{"compound": "Fe5CoNi4", "space_group": "P4/mmm, No. 123", "method": "HSE12s", "computed band-gap energy [eV]": 0.00}
{"compound": "Hf3MnN", "space_group": "Cmcm", "system": "(110) surface, 9.3 Å film", "method": "HSE06 hybrid DFT", "computed band-gap energy [eV]": 0.00}
{"compound": "Ba2OHI", "space_group": "C2/m", "system": "(100) surface, 18.2 Å film", "method": "HISS", "computed band-gap energy [eV]": 4.38}
{"compound": "YTi2Al4 (100) surface", "space_group": "I4/mmm, No. 139", "system": "3.4-Å-thick slab", "method": "HSE06 hybrid DFT", "computed band-gap energy [eV]": 0.00}